Computed values

When Cu2SnGeO6 (Pmm2) is calculated with PBEsol+SOC (remark: doubtful: it includes the strain energy of another functional's geometry), the E_mix (ref. CuGeO3 and CuSnO3, both Pmma) is 45.32 meV per atom.